{"compound": "cubic Ga1 Ir1 Pd1 Zn1", "space_group": "F-43m", "method": "DFT-r2SCAN", "Fermi-level DOS projected onto Ir 5d orbitals (per eV per Ir atom)": 0.56, "Fermi-level DOS projected onto Pd 4d orbitals (per eV per Pd atom)": 0.36, "Fermi-level DOS projected onto Zn 3d orbitals (per eV per Zn atom)": 0.010, "Fermi-level DOS projected onto Ga 4s orbitals (per eV per Ga atom)": 0.043, "Fermi-level DOS projected onto Ga 4p orbitals (per eV per Ga atom)": 0.30}
{"compound": "triclinic TcH3C2O2Cl2", "space_group": "P-1", "method": "r²SCAN+rVV10", "electron band mass [m0]": 33.00}
{"compound": "monoclinic C4H6N6O3", "space_group": "C2/c", "method": "r²SCAN+rVV10", "K0 [GPa]": 17}
{"compound": "Y5AgAl2", "space_group": "I4/mcm", "method": "DFT-r2SCAN", "color coordinate L*": 79, "redness (a*)": 5, "CIE 1976 b* coordinate": 14, "C*": 15}